formula, space group, system, theory, remark, result
orthorhombic hafnium oxide (HfO2), Pca21, "C–F defect pair (CO–FO), most favourable atomic arrangement for each defect charge", HSE06 hybrid DFT, "unreliable, as a carrier is only weakly bound; not checked against measurements", "(-1/-3) charge transition level above the VBM at -1.5% hydrostatic volume change 5.784 eV; (-1/-3) charge transition level above the VBM at +1.5% hydrostatic volume change 5.682 eV; Fermi level above EV at which the stable charge state changes between -1 and -3, with -2% biaxial strain in the (001) plane 5.690 eV; Fermi level above EV at which the stable charge state changes between -1 and -3, with +2% biaxial strain in the (001) plane 5.711 eV; Fermi level above EV at which the stable charge state changes between -1 and -3, at -1% strain under uniaxial stress along [100] 5.716 eV; Fermi level above EV at which the stable charge state changes between -1 and -3, at +1% strain under uniaxial stress along [100] 5.743 eV"
α-Al2O3, R-3c, "Cr on Al's site, in its lowest form at each charge", HSE06 hybrid DFT, the supercell may bias an open shell's anisotropy; not checked against measurements, "(+1/0) charge transition level above the VBM at -1.5% hydrostatic volume change 1.533 eV; (+1/0) charge transition level above the VBM at +1.5% hydrostatic volume change 1.474 eV; Fermi level above EV at which the stable charge state changes between +1 and 0, with -2% biaxial strain in the (001) plane 1.514 eV; Fermi level above EV at which the stable charge state changes between +1 and 0, with +2% biaxial strain in the (001) plane 1.276 eV; (+1/0) charge transition level above the VBM at -1% strain under uniaxial stress along [100], most favorable defect orientation 1.508 eV; (+1/0) charge transition level above the VBM at +1% strain under uniaxial stress along [100], most favorable defect orientation 1.471 eV"
aluminum nitride (AlN), -, "Ni atom occupying an Al lattice site (NiAl), most favourable atomic arrangement for each defect charge", HSE06 hybrid DFT, not checked against measurements, "(0/-1) charge transition level above the VBM at -1.5% hydrostatic volume change 2.277 eV; (0/-1) charge transition level above the VBM at +1.5% hydrostatic volume change 2.180 eV; Fermi level above EV at which the stable charge state changes between 0 and -1, with -2% biaxial strain in the (001) plane 2.543 eV; Fermi level above EV at which the stable charge state changes between 0 and -1, with +2% biaxial strain in the (001) plane 1.894 eV; (0/-1) charge transition level above the VBM at -1% strain under uniaxial stress along [100], most favorable defect orientation 2.277 eV; (0/-1) charge transition level above the VBM at +1% strain under uniaxial stress along [100], most favorable defect orientation 2.153 eV"
baddeleyite (zirconia), -, "Si–O defect pair (Si_Zr–O_i), most favourable atomic arrangement for each defect charge", HSE06 hybrid DFT, the supercell may bias an open shell's anisotropy; not checked against measurements, "(+1/0) charge transition level above the VBM at -1.5% hydrostatic volume change 1.317 eV; (+1/0) charge transition level above the VBM at +1.5% hydrostatic volume change 1.357 eV; Fermi level above EV at which the stable charge state changes between +1 and 0, with +2% biaxial strain in the (001) plane 1.152 eV; Fermi level above EV at which the stable charge state changes between +1 and 0, at -1% strain under uniaxial stress along [100] 1.401 eV; Fermi level above EV at which the stable charge state changes between +1 and 0, at +1% strain under uniaxial stress along [100] 1.246 eV"
3C-silicon carbide, -, "O–H defect pair (O_C–H_i), most favourable atomic arrangement for each defect charge", HSE06 hybrid DFT, the pair may not be bound; not checked against measurements, "(+3/+1) charge transition level above the VBM at -1.5% hydrostatic volume change 0.447 eV; (+3/+1) charge transition level above the VBM at +1.5% hydrostatic volume change 0.396 eV; defect level (+3/+1) above Ev with -2% biaxial strain in the (001) plane, in the energetically preferred orientation 0.271 eV; defect level (+3/+1) above Ev with +2% biaxial strain in the (001) plane, in the energetically preferred orientation 0.190 eV; (+3/+1) charge transition level above the VBM at -1% strain under uniaxial stress along [110], most favorable defect orientation 0.346 eV; (+3/+1) charge transition level above the VBM at +1% strain under uniaxial stress along [110], most favorable defect orientation 0.359 eV"
monoclinic IGZO (InGaZnO4), P2/m, "Li–H defect pair (Li_Zn–H_i), ordered cation sublattice, most stable configuration taken separately for each charge state", HSE06 hybrid DFT, the supercell may bias an open shell's anisotropy; not checked against measurements, "(+1/0) charge transition level above the VBM at -1.5% hydrostatic volume change 0.134 eV; (+1/0) charge transition level above the VBM at +1.5% hydrostatic volume change 0.239 eV; Fermi level above EV at which the stable charge state changes between +1 and 0, with -2% biaxial strain in the (001) plane 0.234 eV; Fermi level above EV at which the stable charge state changes between +1 and 0, with +2% biaxial strain in the (001) plane 0.125 eV; Fermi level above EV at which the stable charge state changes between +1 and 0, at -1% strain under uniaxial stress along [100] 0.196 eV; Fermi level above EV at which the stable charge state changes between +1 and 0, at +1% strain under uniaxial stress along [100] 0.177 eV"
α-quartz silica, P3221, "native Si interstitial (Si_i), most favourable atomic arrangement for each defect charge", HSE06 hybrid DFT, a doubtful state; the supercell may bias an open shell's anisotropy; depends on the cell's size; not checked against measurements, "(+2/+1) charge transition level above the VBM at -1.5% hydrostatic volume change 3.869 eV; (+2/+1) charge transition level above the VBM at +1.5% hydrostatic volume change 3.784 eV; Fermi level above EV at which the stable charge state changes between +2 and +1, with -2% biaxial strain in the (001) plane 3.933 eV; (+2/+1) charge transition level above the VBM at -1% strain under uniaxial stress along [100], most favorable defect orientation 3.833 eV; (+2/+1) charge transition level above the VBM at +1% strain under uniaxial stress along [100], most favorable defect orientation 3.821 eV"
silicon (Si), -, "interstitial Sc atom (Sc_i), most favourable atomic arrangement for each defect charge", HSE06 hybrid DFT, the spin is unsure, "(+1/0) charge transition level above the VBM at -1.5% hydrostatic volume change 0.900 eV; (+1/0) charge transition level above the VBM at +1.5% hydrostatic volume change 0.952 eV; defect level (+1/0) above Ev with -2% biaxial strain in the (001) plane, in the energetically preferred orientation 0.849 eV; (+1/0) charge transition level above the VBM at -1% strain under uniaxial stress along [110], most favorable defect orientation 0.846 eV; (+1/0) charge transition level above the VBM at +1% strain under uniaxial stress along [110], most favorable defect orientation 0.906 eV"
β-silicon nitride, -, "Nb atom occupying a Si lattice site (NbSi), most favourable atomic arrangement for each defect charge", HSE06 hybrid DFT, the supercell may bias an open shell's anisotropy; not checked against measurements, "(+1/0) charge transition level above the VBM at -1.5% hydrostatic volume change 2.598 eV; (+1/0) charge transition level above the VBM at +1.5% hydrostatic volume change 2.525 eV; Fermi level above EV at which the stable charge state changes between +1 and 0, with -2% biaxial strain in the (001) plane 2.587 eV; Fermi level above EV at which the stable charge state changes between +1 and 0, with +2% biaxial strain in the (001) plane 2.546 eV; (+1/0) charge transition level above the VBM at -1% strain under uniaxial stress along [100], most favorable defect orientation 2.546 eV; (+1/0) charge transition level above the VBM at +1% strain under uniaxial stress along [100], most favorable defect orientation 2.548 eV"